Computed values

HSE06 on r²SCAN geometries predicts that an O atom (bonded to 1 In, 1 Ga and 1 Zn; 3.16 Å from the defect) at interstitial H (charge -1; as a hydroxyl; nearest metals Ga at 2.4 Å, In at 2.5 Å, Zn at 2.7 Å, In at 2.9 Å and In at 3.0 Å) in a-InGaZnO$_{4}$ (low density, 4.75 g/cc) (remark: such values missed their lab check; a learned potential made the glass; metals trap two of the electrons, and in HSE06 such forms are almost never as stable as charge +1) has a ¹⁷O quadrupole coupling constant (C_Q) of 5.06 MHz.